Calculated properties

Cu3Pd2Tb (P6/mmm); r²SCAN; shear modulus 55 GPa; Young's modulus 144 GPa
Pd7Se2 (P2_1/c); r²SCAN; shear modulus 33 GPa; Young's modulus 92 GPa
Ir2Ba3O9 (R-3c); r²SCAN; shear modulus 32 GPa; Young's modulus 85 GPa
MnBaTeO6 (P-31c); r²SCAN; shear modulus 47 GPa; Young's modulus 122 GPa